Crystal	System	Functional	Remark	Backward reaction barrier [eV]
fluorinated anatase TiO<sub>2</sub>(001) slab, terminal F density 4.7 nm⁻²	etch step *TiF + HCl(g) → *TiF-Cl + H (on 1 O) (HCl splitting its H-Cl bond), surface unit cell of 1.28 nm²	r2SCAN+rVV10	not checked against measurements; a higher saddle may lie on the way; the saddle covers only a later part of the step; the saddle covers only part of the step	0.70